Computed values

rhombohedral HgSnCO (space group R3m), neutral mercury monovacancy, supercell of 64 atoms / r²SCAN+D3(BJ) (remark: doubtful: the moment doesn't fit the electron count, so bands are partly filled on this k-mesh) / net spin magnetic moment per cell 1.5 Bohr magnetons / largest local spin magnetic moment μ_spin 0.570 Bohr magnetons
tetragonal CrTiN₂ (space group P4/mmm), carbon-for-nitrogen substitution (next to 2 Cr and 4 Ti), 1 out of 16 / DFT (PBE) / net spin magnetic moment per cell 19.96 Bohr magnetons / largest local spin magnetic moment μ_spin 2.453 Bohr magnetons
trigonal In₄Ga₄SSe₇ (space group P3m1), zinc-for-indium substitution (site 2 of 4), 25% Zn substitution / r²SCAN+rVV10 (remark: doubtful) / net spin magnetic moment per cell 0.172 Bohr magnetons / largest local spin magnetic moment μ_spin 0.040 Bohr magnetons
orthorhombic InGaAl₂N₄ (space group P222₁), neutral aluminum monovacancy (site 2 of 2), supercell of 32 atoms / DFT (PBE) / net spin magnetic moment per cell 3 Bohr magnetons / largest local spin magnetic moment μ_spin 0.472 Bohr magnetons
CrSiTe3, neutral Cr-on-Si antisite in a sheet, 30-atom cell / DFT (PBEsol) / net spin magnetic moment per cell 20 Bohr magnetons / largest local spin magnetic moment μ_spin 2.793 Bohr magnetons
scheelite-type CaSeO₄, hydrogen-for-oxygen substitution, 1 out of 16 / DFT (PBEsol) / net spin magnetic moment per cell 1 Bohr magnetons / largest local spin magnetic moment μ_spin 0.368 Bohr magnetons
monoclinic CdZn₆O₇ (space group C2/m), nitrogen-for-oxygen substitution (site 1 of 4), 7.14% N substitution / DFT (PBE) (remark: doubtful) / net spin magnetic moment per cell 0.347 Bohr magnetons / largest local spin magnetic moment μ_spin 0.093 Bohr magnetons
WO3 (space group Pm-3m), neutral H interstitial, 32-atom cell / DFT (PBEsol) / net spin magnetic moment per cell 0.970 Bohr magnetons / largest local spin magnetic moment μ_spin 0.355 Bohr magnetons